Simulation summary

We ran PBEsol+DMFT on MoMnCo6 (space group No. 38) and found that its largest lasting moment of a d shell in the paramagnet is 2.314 μB, its largest instantaneous moment of a d shell is 2.949 μB and its mass enhancement of the quasiparticles is 2.422. When MnGaGe (space group No. 129) is calculated with PBEsol+DMFT, the largest lasting moment of a d shell in the paramagnet is 1.833 μB and the largest instantaneous moment of a d shell is 2.526 μB. When a Zr_Mg center in wolframite-type magnesium molybdate (1 out of 4) is calculated with PBEsol+DMFT, the largest lasting moment of a d shell in the paramagnet is 0.764 μB and the largest instantaneous moment of a d shell is 1.628 μB. We ran PBEsol+DMFT on MnNi2Ga3 (space group No. 123) and found that its largest lasting moment of a d shell in the paramagnet is 2.874 μB and its largest instantaneous moment of a d shell is 3.202 μB. We ran PBEsol+DMFT on Hf3Zr3FeSe2 (space group No. 157) and found that its largest lasting moment of a d shell in the paramagnet is 0.225 μB, its largest instantaneous moment of a d shell is 1.764 μB and its mass enhancement of the quasiparticles is 1.077. When an Al_Si center in Fe6CoSi (space group No. 123) (1 out of 4) is calculated with PBEsol+DMFT, the largest lasting moment of a d shell in the paramagnet is 2.098 μB and the largest instantaneous moment of a d shell is 2.462 μB. We ran PBEsol+DMFT on a Zn_Cu center in orthorhombic copper germanate (1 out of 6) (remark: not the ground state) and found that its largest lasting moment of a d shell in the paramagnet is 0.873 μB and its largest instantaneous moment of a d shell is 0.945 μB. We ran PBEsol+DMFT on Ti2CO (space group No. 141) and found that its largest lasting moment of a d shell in the paramagnet is 0.092 μB and its largest instantaneous moment of a d shell is 1.503 μB. When Mn5NiS8 (space group No. 119) is calculated with PBEsol+DMFT, the largest lasting moment of a d shell in the paramagnet is 3.630 μB and the largest instantaneous moment of a d shell is 3.798 μB. When the IrRhZnAl (110) surface (space group No. 216) (8.4 Å thick film) is calculated with PBEsol+DMFT, the largest lasting moment of a d shell in the paramagnet is 0.062 μB, the largest instantaneous moment of a d shell is 1.115 μB and the mass enhancement of the quasiparticles is 1.065. When ZrMoO4 (space group No. 141) is calculated with PBEsol+DMFT, the largest lasting moment of a d shell in the paramagnet is 1.883 μB and the largest instantaneous moment of a d shell is 2.205 μB. When a v_Ni^0 center (next to 12 Ni) in PdNi7 (space group No. 225) (supercell size: 32 atoms) is calculated with PBEsol+DMFT, the largest lasting moment of a d shell in the paramagnet is 0.425 μB and the largest instantaneous moment of a d shell is 1.046 μB. When K substituting for Li (6-fold site) in Li2CrCl4 (space group C2/c) (1 in 8) is calculated with PBEsol+DMFT (remark: not the ground state), the largest lasting moment of a d shell in the paramagnet is 3.963 μB and the largest instantaneous moment of a d shell is 4.012 μB. When RuNi2Cu2Al5 (space group No. 38) is calculated with PBEsol+DMFT, the largest lasting moment of a d shell in the paramagnet is 0.057 μB, the largest instantaneous moment of a d shell is 1.349 μB and the mass enhancement of the quasiparticles is 1.088. When ZrTa2MoSiGe (space group C2) is calculated with PBEsol+DMFT, the largest lasting moment of a d shell in the paramagnet is 0.146 μB, the largest instantaneous moment of a d shell is 1.780 μB and the mass enhancement of the quasiparticles is 1.052. When CaCu3Ge4O12 (space group Im-3) is calculated with PBEsol+DMFT, the largest lasting moment of a d shell in the paramagnet is 0.860 μB and the largest instantaneous moment of a d shell is 0.939 μB.